compound & case & functional & Si-N WBO (bond to leaving group) & IAO partial charge of the central Si [e] & leaving-nitrogen IAO charge [e] \\
\hline
second Si–N cleavage intermediate of Si(NH$_2$)$_2$(OH)-NHSiH$_3$ (SiN_x cluster model) in aqueous medium with H$_3$PO$_4$ as the attacking reagent & 3 further explicit waters, etchant at 1 mol/L, associative path; at this point: adduct & ωB97M-V/SMD//B3LYP-D4 & 0.44 & 1.78 & -0.94 \\